Computed values

DFT-LDA run on cubic intermetallic BaPtSn [#198] finished: density of states within about 0.4 eV of the Fermi level = 0.322 states/eV per atom
HSE06 hybrid DFT run on orthorhombic intermetallic TaV2Ni6Zn3 [#65] finished: density of states within about 0.4 eV of the Fermi level = 0.405 states/eV per atom, shear modulus (Hill average) = 88.79 GPa, Young's modulus (Hill average) = 229.5 GPa, Poisson's ratio (Hill average) = 0.293, longitudinal speed of sound in a polycrystal = 5.637 km/s, transverse speed of sound in a polycrystal = 3.053 km/s
r2SCAN meta-GGA run on orthorhombic Ag2CuAsS4 [#40] finished: density of states within about 0.4 eV of the Fermi level = 0.521 states/eV per atom, energy relative to the I-4 order = 106.4 meV/atom
DFT-LDA run on NbPtAg3Pd [Pm], Pm order finished: density of states within about 0.4 eV of the Fermi level = 0.663 states/eV per atom
HSE06 hybrid DFT run on tetragonal USbBi [#129], +1.2% biaxial strain in the (001) plane finished: density of states within about 0.4 eV of the Fermi level = 0.361 states/eV per atom, largest spin moment on one atom = 2.097 μB
r2SCAN meta-GGA run on Cr5NiTe8 [P2/m] finished: density of states within about 0.4 eV of the Fermi level = 0.394 states/eV per atom, spin polarisation near the Fermi level = 20.27 %, largest spin moment on one atom = 3.733 μB
r2SCAN meta-GGA run on trigonal intermetallic Co6NiTa2Sn2 [#156] finished: density of states within about 0.4 eV of the Fermi level = 1.038 states/eV per atom
DFT (PBEsol) run on trigonal Mo3Si5C8 [#156] finished: density of states within about 0.4 eV of the Fermi level = 0.358 states/eV per atom
r2SCAN meta-GGA run on HfTaW6S12Se4 [Imm2], at 0.5 GPa finished: density of states within about 0.4 eV of the Fermi level = 0.164 states/eV per atom
HSE06 hybrid DFT run on trigonal intermetallic CoPt2Ni9 [#164], +1% biaxial strain in the (0001) plane, other dimensions held finished: density of states within about 0.4 eV of the Fermi level = 0.291 states/eV per atom, spin polarisation near the Fermi level = -39.93 %, largest spin moment on one atom = 2.107 μB
DFT (PBEsol) run on rhombohedral Ge7Si6C3 [#160], at 3 GPa finished: density of states within about 0.4 eV of the Fermi level = 0.146 states/eV per atom
DFT (PBEsol) run on monoclinic intermetallic Mg3Y2Lu2Co2 [#10] finished: density of states within about 0.4 eV of the Fermi level = 0.887 states/eV per atom
HSE06 hybrid DFT run on tetragonal intermetallic MgScRhPt [#131] finished: density of states within about 0.4 eV of the Fermi level = 0.232 states/eV per atom
BEEF-vdW run on monoclinic In3NAsSb [#8], Cm order with 67% unlike pairs finished: density of states within about 0.4 eV of the Fermi level = 0.194 states/eV per atom
LAK run on orthorhombic niobium boride (Nb5B6) [#65] finished: density of states within about 0.4 eV of the Fermi level = 0.266 states/eV per atom
r²SCAN+rVV10 run on orthorhombic Y8C2BiPb3 [#38], +1.6% biaxial strain in the (001) plane, other dimensions held finished: density of states within about 0.4 eV of the Fermi level = 0.430 states/eV per atom